Relaxed structures from a DFT study of interstitial H near the interface of amorphous HfO2 on amorphous Al2O3

They can include metastable forms and reference structures, such as a clean host or a free molecule. Learned potentials proposed many of the starting structures, and made any amorphous part.

A periodic cell (Al52HHf40O158, charge +1), relaxed in r2SCAN:
251
Lattice="11 0 0 0 11 0 0 0 23.3476" pbc="T T T"
Al 3.31 7.167 0.02
O 0.76 4.521 0.149
Hf 0.054 6.558 0.244
Hf 1.196 9.505 0.34
Hf 4.698 2.298 0.439
O 2.424 0.17 0.539
O 9.677 3.083 0.509
O 3.758 5.458 0.53
O 7.121 7.263 0.629
Hf 8.176 1.846 0.813
Hf 4.518 9.994 0.974
Hf 8.073 8.946 1.091
O 1.748 7.609 1.171
O 10.059 8.234 1.152
O 4.425 7.831 1.328
O 8.598 10.983 1.477
O 7.485 4.977 1.589
O 0.99 1.938 1.678
Hf 5.364 5.822 1.839
O 6.317 9.828 1.802
O 4.41 1.155 2.013
O 5.067 3.76 1.952
O 10.194 5.65 2.019
Hf 0.073 3.77 2.142
O 0.886 9.86 2.357
O 7.071 1.768 2.629
O 3.443 9.934 2.661
Hf 2.342 0.717 2.753
O 1.654 4.402 3.028
Hf 2.901 7.994 3.067
Hf 10.671 8.322 3.144
O 8.443 9.03 3.172
Hf 8.436 5.262 3.33
O 3.914 6.279 3.324
Hf 7.378 10.888 3.366
O 9.541 3.477 3.527
O 6.595 6.457 3.496
Hf 5.277 2.623 3.648
O 1.186 7.167 3.702
O 3.471 1.815 4.138
O 9.42 6.96 4.186
O 7.078 3.967 4.34
O 1.246 0.85 4.443
O 8.956 0.551 4.488
O 4.495 4.214 4.597
Hf 2.595 5.153 4.585
Hf 7.458 7.93 4.732
O 6.345 9.745 4.729
Hf 8.381 2.504 5.034
O 3.201 8.507 4.969
O 10.769 9.143 4.98
O 6.436 1.552 5.147
Hf 10.752 0.094 5.474
O 1.885 3.508 5.558
Hf 5.713 5.544 5.601
O 7.743 6.042 5.745
O 5.75 7.572 5.865
O 1.315 6.041 6.042
Hf 4.633 9.266 6.014
O 4.157 0.246 6.085
Hf 2.606 1.62 6.081
O 10.039 5.076 6.118
Hf 10.517 7.175 6.082
O 10.277 2.078 6.18
O 8.566 8.604 6.229
O 3.803 5.841 6.444
O 1.4 0.014 6.831
O 8.086 3.16 6.9
O 4.319 2.804 6.974
Hf 0.618 4.124 6.998
Hf 5.643 1.232 7.147
O 0.907 8.193 7.32
O 9.885 10.613 7.411
O 7.712 0.805 7.494
O 6.258 4.998 7.497
Hf 8.403 5.096 7.47
Hf 2.558 6.929 7.622
Hf 7.909 9.821 7.595
O 5.861 10.107 7.702
O 1.586 2.431 7.829
O 3.691 8.677 7.849
O 9.573 6.917 7.857
Hf 9.406 1.788 8.068
Hf 0.627 9.923 8.346
O 10.056 3.793 8.409
O 1.442 5.361 8.412
Hf 4.848 4.025 8.566
O 3.851 0.801 8.667
O 5.98 2.354 8.892
O 4.049 5.896 9.215
O 10.97 0.818 9.37
O 8.386 9.234 9.395
Hf 4.26 9.956 9.39
O 8.363 5.459 9.529
Hf 2.172 1.656 9.604
O 3.162 3.518 9.68
O 2.097 10.35 9.728
Hf 9.411 7.308 9.85
O 10.983 8.664 9.925
O 8.827 2.178 9.986
O 2.271 7.322 9.976
O 5.774 8.405 10.063
Hf 2.137 5.2 10.275
O 5.843 10.922 10.426
O 0.76 3.751 10.542
Hf 9.572 4.036 10.493
Hf 5.572 1.881 10.822
O 5.613 3.993 10.751
Hf 4.369 7.171 10.761
O 10.544 6.04 10.987
Hf 7.225 9.576 11.072
O 3.694 1.498 11.224
O 3.607 9.01 11.223
Hf 10.163 0.839 11.284
Hf 1.493 8.932 11.35
O 8.25 7.748 11.45
O 1.258 1.437 11.591
O 8.217 0.274 11.772
O 3.212 5.945 12.002
O 10.138 2.694 12.107
O 8.273 4.459 12.054
Al 6.541 4.565 12.08
O 10.946 10.11 12.11
Al 0.85 3.162 12.227
O 5.975 6.4 12.243
Al 2.731 1.214 12.713
O 6.452 2.17 12.657
Al 10.754 6.268 12.746
O 1.114 7.457 12.827
Al 7.527 7.319 13.03
O 6.879 9.072 13.024
O 0.656 4.779 13.086
H 5.367 6.195 13.064
O 2.114 10.464 13.204
Al 8.126 1.355 13.312
O 2.24 2.91 13.345
O 4.25 0.657 13.622
O 9.098 6.345 13.563
Al 2.702 6.655 13.589
O 9.813 0.733 13.687
O 6.619 4.56 13.879
Al 0.325 10.677 13.875
Al 8.411 4.552 13.998
O 3.533 8.214 13.991
Al 5.61 1.593 14.16
Al 3.571 10.039 14.245
O 8.64 2.814 14.296
O 4.507 5.925 14.345
O 6.998 0.514 14.485
Al 1.543 4.088 14.667
Al 6.846 9.756 14.666
O 6.776 7.284 14.761
O 0.866 1.205 14.883
Al 10.224 2.117 14.919
Al 4.906 7.597 15.027
Al 5.42 4.628 15.149
O 2.051 5.822 15.057
O 10.828 9.637 15.216
O 10.841 3.824 15.325
O 5.188 9.501 15.275
O 5.212 2.825 15.384
O 8.225 9.198 15.621
O 8.44 5.202 15.799
O 3.077 10.819 15.767
Al 8.216 7.326 15.917
Al 2.191 1.348 16.04
O 2.41 3.197 15.982
O 9.987 7.086 16.213
O 9.658 1.218 16.332
Al 10.257 5.188 16.435
Al 9.335 10.421 16.364
Al 0.069 8.458 16.51
O 4.311 7.314 16.663
Al 2.307 6.265 16.812
O 5.862 4.909 16.881
Al 4.335 10.325 17.008
O 1.642 7.926 17.146
Al 5.516 2.401 17.156
O 5.322 0.727 17.316
O 7.257 2.858 17.347
Al 7.653 4.665 17.335
O 0.75 5.506 17.329
O 7.361 7.179 17.493
Al 8.518 1.659 17.571
O 10.357 9.695 17.639
O 8.019 10.98 17.608
O 2.505 1.552 17.744
Al 2.553 3.391 17.778
Al 5.612 7.621 17.815
O 9.604 4.392 17.938
O 3.212 5.175 17.899
O 5.52 9.34 18.008
O 2.957 10.081 18.198
O 4.428 3.166 18.411
Al 4.921 4.98 18.468
Al 2.121 8.664 18.689
Al 6.864 10.264 18.692
O 1.18 3.547 18.939
Al 0.177 5.05 19.018
O 9.133 2.067 19.139
O 7.625 5.132 19.07
O 5.327 6.59 19.179
Al 10.7 10.384 19.244
Al 2.69 0.517 19.256
Al 8.011 6.986 19.279
O 0.86 0.646 19.549
O 9.731 6.901 19.506
O 7.64 8.874 19.507
Al 8.832 3.854 19.597
O 0.691 8.998 19.682
O 1.13 6.27 19.945
O 3.077 7.928 19.938
O 6.707 0.446 20.087
Al 1.004 2.319 20.2
O 2.759 2.004 20.287
O 5.366 4.446 20.276
Al 3.987 3.22 20.397
O 9.454 10.791 20.396
Al 8.271 1.291 20.539
O 10.289 4.243 20.542
Al 0.012 7.564 20.459
O 3.79 10.656 20.535
Al 2.698 6.321 20.777
O 7.858 3.062 20.88
Al 5.729 6.104 20.995
O 7.273 6.991 21.009
O 2.991 4.544 21.12
Al 3.987 8.902 21.145
Al 7.254 8.733 21.22
Al 5.292 0.323 21.259
O 5.082 2.255 21.424
O 5.669 9.39 21.549
Al 6.397 3.503 21.657
O 4.329 6.98 21.722
O 0.485 2.422 21.91
Al 9.547 10.638 22.144
O 0.075 8.099 22.17
O 8.476 1.018 22.316
Al 10.383 3.88 22.35
O 6.391 5.112 22.425
O 1.942 6.36 22.422
O 8.397 9.315 22.442
O 9.448 5.549 22.721
O 3.118 8.977 22.779
Al 2.511 4.574 22.899
O 0.085 10.966 22.894
O 5.174 0.406 23.039
O 2.831 2.809 23.229
Al 1.352 1.56 23.284
O 6.63 2.736 23.31
Al 7.784 5.74 23.334

A periodic cell (Al52HHf40O158, net moment 1 μB), relaxed in r2SCAN:
251
Lattice="11 0 0 0 11 0 0 0 23.3476" pbc="T T T"
Al 7.786 5.705 0.004
O 0.767 4.515 0.144
Hf 0.046 6.557 0.208
Hf 4.706 2.288 0.439
Hf 1.303 9.441 0.419
O 9.7 3.065 0.524
O 3.768 5.448 0.503
O 7.146 7.245 0.615
O 2.488 0.165 0.651
Hf 8.199 1.836 0.829
Hf 4.406 9.985 1.032
O 10.096 8.265 1.146
Hf 8.052 8.941 1.081
O 1.735 7.478 1.154
O 4.408 7.841 1.312
O 8.62 10.981 1.494
O 7.482 4.956 1.597
O 1.002 1.934 1.707
O 6.314 9.836 1.775
O 5.076 3.79 1.938
Hf 5.3 5.846 1.891
O 10.186 5.665 2.024
O 4.452 1.246 2.068
Hf 0.081 3.771 2.143
O 1.053 9.694 2.479
O 7.112 1.79 2.663
Hf 2.425 0.753 2.823
O 3.631 10.061 2.927
O 1.66 4.397 3.031
Hf 2.821 8.14 2.983
Hf 10.664 8.23 3.143
O 8.422 9.005 3.16
Hf 8.423 5.256 3.32
O 3.854 6.362 3.294
Hf 7.355 10.874 3.333
O 9.541 3.478 3.525
O 6.585 6.462 3.507
Hf 5.285 2.688 3.656
O 1.184 7.097 3.715
O 3.472 1.911 4.177
O 9.392 6.946 4.21
O 7.077 3.981 4.348
O 8.932 0.531 4.494
O 1.248 0.882 4.455
Hf 2.545 5.284 4.539
O 4.485 4.312 4.558
Hf 7.433 7.94 4.734
O 6.339 9.764 4.732
Hf 8.368 2.494 5.018
O 3.131 8.465 4.997
O 10.757 9.13 4.963
O 6.406 1.594 5.176
Hf 10.743 0.091 5.452
O 1.878 3.594 5.567
Hf 5.682 5.58 5.639
O 7.71 6.074 5.786
O 5.71 7.605 5.855
Hf 4.569 9.303 5.951
O 4.114 0.288 6.091
Hf 2.583 1.695 6.086
O 10.038 5.107 6.126
O 1.302 6.101 6.08
Hf 10.492 7.213 6.092
O 10.257 2.069 6.16
O 8.555 8.618 6.226
O 3.793 5.848 6.519
O 1.383 0.058 6.834
O 8.095 3.182 6.889
O 4.297 2.845 6.985
Hf 0.632 4.193 7.012
Hf 5.615 1.261 7.151
O 0.88 8.238 7.333
O 9.865 10.638 7.399
O 7.691 0.838 7.51
O 6.252 5.015 7.528
Hf 8.392 5.114 7.471
Hf 2.542 6.987 7.621
Hf 7.871 9.851 7.566
O 5.831 10.136 7.678
O 1.577 2.481 7.84
O 3.667 8.722 7.835
O 9.562 6.932 7.862
Hf 9.398 1.815 8.045
Hf 0.609 9.974 8.332
O 10.054 3.82 8.409
O 1.468 5.406 8.444
Hf 4.833 4.06 8.584
O 3.835 0.825 8.681
O 5.959 2.393 8.899
O 4.082 5.921 9.343
O 10.979 0.853 9.364
O 8.356 9.246 9.357
Hf 4.268 9.962 9.385
O 8.345 5.483 9.539
Hf 2.183 1.692 9.604
O 3.157 3.545 9.71
O 2.091 10.362 9.739
Hf 9.404 7.351 9.84
O 10.966 8.702 9.906
O 8.841 2.193 9.989
O 2.243 7.347 10.044
O 5.764 8.453 10.029
Hf 2.162 5.259 10.303
O 5.857 10.961 10.393
Hf 9.572 4.063 10.48
O 0.762 3.81 10.551
Hf 5.576 1.91 10.845
O 5.602 3.993 10.793
Hf 4.469 7.196 10.879
O 10.506 6.063 10.979
Hf 7.23 9.614 11.051
O 3.7 1.512 11.249
Hf 10.169 0.884 11.274
Hf 1.5 8.984 11.298
O 3.631 9.037 11.254
O 8.33 7.849 11.48
O 1.264 1.476 11.593
O 8.244 0.265 11.768
O 8.266 4.455 12.044
Al 6.542 4.749 12.014
O 10.15 2.729 12.125
O 3.188 6 12.138
O 6.066 6.474 12.079
O 10.951 10.155 12.081
Al 0.849 3.214 12.223
Al 2.717 1.229 12.72
O 6.459 2.045 12.683
Al 10.639 6.296 12.729
O 0.944 7.546 12.837
Al 7.442 7.329 12.961
O 6.804 9.085 12.988
O 0.641 4.856 13.087
O 2.11 10.441 13.196
Al 8.111 1.305 13.327
O 2.236 2.957 13.34
H 4.51 5.632 13.544
O 4.215 0.648 13.649
O 9.009 6.349 13.57
Al 2.395 6.772 13.556
O 9.808 0.721 13.694
O 6.584 4.523 13.824
Al 0.317 10.659 13.854
Al 8.377 4.512 13.955
O 3.476 8.144 14.016
Al 5.624 1.506 14.173
Al 3.554 10.012 14.243
O 8.618 2.783 14.303
O 7.01 0.44 14.526
O 4.504 5.741 14.513
Al 1.547 4.1 14.665
O 6.723 7.29 14.733
Al 6.833 9.678 14.66
O 0.886 1.192 14.849
Al 10.224 2.098 14.902
Al 4.882 7.555 15.008
O 2.021 5.85 15.05
Al 5.549 4.473 15.217
O 10.835 9.616 15.205
O 10.845 3.802 15.296
O 5.154 9.46 15.252
O 5.28 2.71 15.446
O 8.233 9.144 15.602
O 8.418 5.165 15.775
O 3.085 10.796 15.774
Al 8.22 7.258 15.855
Al 2.197 1.332 16.024
O 2.415 3.187 15.972
O 10 7.04 16.172
O 9.692 1.192 16.33
Al 10.263 5.156 16.412
Al 9.331 10.388 16.352
Al 0.064 8.426 16.5
O 4.315 7.241 16.64
Al 2.319 6.238 16.815
O 5.906 4.86 16.911
Al 4.331 10.272 17.017
O 1.643 7.895 17.132
Al 5.559 2.308 17.228
O 0.757 5.462 17.312
O 5.359 0.634 17.433
O 7.286 2.813 17.393
Al 7.699 4.636 17.364
O 7.387 7.115 17.458
Al 8.571 1.63 17.587
O 10.357 9.662 17.631
O 8.031 10.962 17.59
O 2.531 1.524 17.725
Al 2.565 3.359 17.775
Al 5.636 7.551 17.78
O 9.597 4.343 17.904
O 3.229 5.133 17.89
O 5.53 9.264 17.968
O 2.953 10.046 18.187
O 4.445 3.12 18.409
Al 4.936 4.928 18.478
Al 2.129 8.625 18.68
Al 6.833 10.264 18.657
O 1.181 3.507 18.924
Al 0.19 5.023 19.007
O 7.66 5.104 19.096
Al 2.707 0.487 19.248
O 9.191 2.022 19.158
O 5.354 6.542 19.155
Al 10.717 10.348 19.241
Al 8.037 6.974 19.257
O 9.766 6.852 19.437
O 0.879 0.616 19.53
O 7.667 8.87 19.457
Al 8.853 3.813 19.61
O 0.706 8.96 19.668
O 1.165 6.245 19.899
O 3.117 7.889 19.895
O 6.743 0.415 20.097
Al 1.012 2.287 20.203
O 2.768 1.977 20.274
O 5.379 4.411 20.263
Al 4 3.184 20.408
Al 0.024 7.517 20.426
O 9.506 10.748 20.427
O 10.31 4.228 20.532
O 3.816 10.633 20.5
Al 8.316 1.237 20.561
Al 2.728 6.293 20.752
O 7.878 3.008 20.873
Al 5.771 6.08 20.977
O 7.299 7 20.974
O 3.002 4.512 21.104
Al 4.017 8.87 21.112
Al 7.296 8.745 21.183
Al 5.306 0.284 21.274
O 5.106 2.221 21.412
O 5.698 9.376 21.494
Al 6.422 3.465 21.648
O 4.36 6.948 21.692
O 0.497 2.401 21.913
O 0.015 8.029 22.122
Al 9.635 10.61 22.186
O 8.557 1.001 22.336
Al 10.396 3.858 22.356
O 6.44 5.082 22.38
O 1.954 6.339 22.375
O 8.415 9.323 22.439
O 9.438 5.492 22.719
O 3.108 8.938 22.696
Al 2.514 4.558 22.886
O 0.184 10.958 22.939
O 5.111 0.375 23.048
O 2.836 2.79 23.223
Al 1.348 1.514 23.32
O 6.646 2.7 23.303
Al 3.314 7.147 23.339

A periodic cell (Al52HHf40O158, net moment 1 μB), relaxed in r2SCAN:
251
Lattice="11 0 0 0 11 0 0 0 23.3476" pbc="T T T"
O 0.762 4.505 0.133
Al 3.333 7.155 0.054
Hf 0.06 6.543 0.285
Hf 1.204 9.478 0.301
Hf 4.685 2.242 0.415
O 2.429 0.133 0.533
O 9.681 3.08 0.498
O 3.776 5.433 0.547
O 7.095 7.262 0.593
Hf 8.181 1.838 0.803
Hf 8.027 8.948 1.091
Hf 4.48 9.985 1.059
O 1.783 7.619 1.186
O 10.01 8.192 1.155
O 4.404 7.803 1.402
O 8.566 10.971 1.447
O 0.959 1.9 1.646
O 7.478 4.974 1.562
O 6.282 9.805 1.828
O 5.055 3.681 1.945
Hf 5.366 5.734 1.862
O 4.359 1.07 1.973
O 10.2 5.586 1.992
Hf 0.072 3.725 2.12
O 0.793 9.962 2.263
O 7.144 1.843 2.625
Hf 2.282 0.676 2.74
O 3.376 9.856 2.804
O 1.717 4.374 2.918
Hf 2.867 7.904 3.136
Hf 10.577 8.528 3.135
O 8.382 9.031 3.166
Hf 8.49 5.274 3.279
O 3.916 6.208 3.378
Hf 7.304 10.941 3.393
O 9.595 3.48 3.532
O 6.62 6.431 3.499
Hf 5.3 2.412 3.601
O 1.06 7.356 3.613
O 3.393 1.814 4.082
O 9.417 6.987 4.136
O 1.209 0.796 4.434
O 7.189 4.039 4.376
O 8.934 0.591 4.535
Hf 2.707 4.852 4.516
O 4.616 4.092 4.577
Hf 7.464 7.934 4.738
O 6.424 9.753 4.876
O 10.714 9.217 5.005
Hf 8.411 2.548 5.076
O 3.149 8.204 5.246
O 6.482 1.647 5.264
Hf 10.705 0.146 5.516
O 1.773 3.391 5.508
Hf 5.828 5.487 5.513
O 1.385 5.996 5.758
O 7.803 6.116 5.8
O 5.694 7.516 5.784
O 4.169 0.234 6.019
Hf 10.435 7.196 6.047
Hf 4.696 9.3 6.028
Hf 2.587 1.562 6.071
O 10.071 5.111 6.139
O 10.294 2.118 6.217
O 8.603 8.592 6.241
O 3.896 5.534 6.559
O 4.22 2.75 6.849
O 1.401 0.005 6.852
O 8.151 3.189 6.958
Hf 0.639 4.154 6.985
Hf 2.616 7.094 7.053
Hf 5.62 1.277 7.204
O 0.87 8.197 7.238
O 6.316 4.984 7.444
O 9.876 10.654 7.44
Hf 8.426 5.13 7.523
Hf 7.913 9.861 7.572
O 7.678 0.852 7.651
O 5.85 10.103 7.651
O 1.588 2.463 7.828
O 3.686 8.696 7.835
O 9.601 6.931 7.88
Hf 9.41 1.838 8.114
O 1.575 5.546 8.221
Hf 4.646 4.19 8.252
O 10.113 3.862 8.445
Hf 0.63 9.918 8.374
O 3.854 0.815 8.611
O 5.854 2.6 8.84
O 10.998 0.829 9.381
O 4.147 5.943 9.36
O 8.378 9.257 9.356
Hf 4.293 9.984 9.414
Hf 2.204 1.677 9.59
O 3.203 3.542 9.597
O 8.359 5.513 9.565
O 2.124 10.35 9.733
Hf 9.431 7.37 9.879
O 0.057 8.651 9.929
O 8.856 2.242 10.016
O 5.773 8.472 9.988
Hf 2.184 5.308 10.08
O 5.89 0.037 10.329
O 2.319 7.292 10.44
O 0.821 3.882 10.544
Hf 9.584 4.111 10.543
Hf 5.536 2.061 10.795
Hf 4.524 7.23 10.876
O 10.498 6.091 11.048
O 5.401 4.025 11.137
Hf 7.233 9.68 11.056
O 3.699 1.496 11.207
Hf 10.204 0.894 11.304
O 3.715 9.12 11.263
Hf 1.583 8.97 11.428
O 8.355 7.924 11.49
O 1.29 1.502 11.583
O 8.282 0.278 11.756
O 10.196 2.762 12.109
O 8.238 4.482 12.069
Al 6.514 4.823 12.137
O 3.222 5.716 12.149
O 6.105 6.561 12.072
O 10.97 10.148 12.106
Al 0.903 3.258 12.209
H 3.783 4.97 12.417
O 6.474 2.023 12.646
Al 2.744 1.248 12.713
Al 10.743 6.312 12.802
O 1.129 7.468 12.937
Al 7.479 7.393 12.976
O 6.815 9.15 12.991
O 0.615 4.803 13.155
O 2.125 10.455 13.191
Al 8.102 1.339 13.314
O 2.276 2.97 13.344
O 9.055 6.391 13.585
O 4.218 0.676 13.658
O 9.817 0.758 13.675
Al 2.656 6.642 13.713
O 6.594 4.623 13.91
Al 0.323 10.688 13.868
Al 8.379 4.563 13.992
O 3.551 8.19 13.959
Al 5.625 1.564 14.156
Al 3.58 10.033 14.248
O 8.627 2.822 14.285
O 7.016 0.494 14.541
O 4.35 5.854 14.495
Al 1.508 4.084 14.702
O 6.743 7.33 14.735
Al 6.824 9.731 14.673
O 0.879 1.22 14.853
Al 10.212 2.125 14.906
Al 4.898 7.53 15.009
O 1.929 5.829 15.135
Al 5.377 4.61 15.157
O 10.829 9.646 15.211
O 5.16 9.508 15.281
O 5.222 2.806 15.378
O 10.83 3.8 15.379
O 8.228 9.178 15.605
O 8.431 5.208 15.801
O 3.038 10.779 15.774
Al 8.219 7.291 15.867
Al 2.19 1.331 16.036
O 2.405 3.189 15.996
O 9.994 7.076 16.205
O 9.655 1.205 16.317
Al 9.325 10.408 16.348
Al 10.245 5.181 16.455
Al 0.066 8.453 16.499
O 4.319 7.349 16.676
O 5.848 4.889 16.892
Al 2.257 6.245 16.862
Al 4.342 10.286 16.988
Al 5.506 2.387 17.147
O 1.629 7.919 17.163
O 5.279 0.72 17.302
Al 7.638 4.658 17.333
O 7.248 2.842 17.358
O 0.708 5.507 17.395
O 7.376 7.153 17.474
Al 8.519 1.649 17.559
O 10.349 9.684 17.631
O 8.017 10.97 17.603
O 2.472 1.532 17.747
Al 2.535 3.37 17.793
Al 5.631 7.612 17.807
O 9.568 4.364 17.936
O 3.191 5.168 17.925
O 5.546 9.332 18.013
O 2.974 10.055 18.206
O 4.407 3.151 18.407
Al 4.907 4.969 18.467
Al 2.126 8.65 18.701
Al 6.891 10.232 18.701
O 1.157 3.534 18.956
O 9.145 2.039 19.131
Al 0.145 5.046 19.063
O 7.611 5.12 19.075
O 5.333 6.58 19.177
Al 10.695 10.358 19.235
Al 2.695 0.492 19.252
Al 8.027 6.957 19.265
O 9.751 6.852 19.513
O 7.681 8.84 19.497
O 0.863 0.61 19.556
Al 8.809 3.826 19.583
O 0.681 8.971 19.682
O 1.127 6.236 20.002
O 3.066 7.905 19.959
O 6.71 0.42 20.084
Al 0.998 2.285 20.192
O 2.753 1.983 20.279
O 5.353 4.424 20.269
Al 3.979 3.199 20.396
O 9.448 10.761 20.384
Al 8.272 1.268 20.524
O 10.246 4.231 20.547
Al 0.017 7.543 20.479
O 3.776 10.633 20.55
O 7.822 3.025 20.843
Al 2.705 6.301 20.809
Al 5.739 6.083 20.982
O 7.291 6.964 21.006
O 2.994 4.521 21.139
Al 7.277 8.704 21.209
Al 3.999 8.874 21.152
Al 5.295 0.274 21.26
O 5.064 2.222 21.431
O 5.689 9.36 21.485
Al 6.385 3.472 21.65
O 4.344 6.955 21.731
O 0.481 2.414 21.896
Al 9.55 10.626 22.135
O 0.101 8.094 22.188
O 8.502 1.019 22.295
Al 10.387 3.879 22.343
O 6.402 5.083 22.404
O 8.401 9.304 22.436
O 1.964 6.348 22.458
O 9.459 5.561 22.723
O 3.159 8.957 22.798
O 0.109 10.957 22.844
Al 2.517 4.553 22.913
O 5.169 0.332 23.044
O 2.82 2.78 23.228
Al 1.341 1.523 23.259
O 6.621 2.696 23.294
Al 7.778 5.752 23.304
